Calculations on a neutral Te-on-Se antisite in PtSeTe (space group P-3m1) (24-atom cell, from the pure elements) with PET-OMAD-S (machine-learned potential) (remark: doubtful: it includes the strain energy of another functional's geometry) yield a defect formation energy of -0.05 eV.